{"formula": "Cu9O20P4H2", "sg": "P-1, No. 2", "xc": "r²SCAN+U", "formation enthalpy [eV/atom]": -1.57}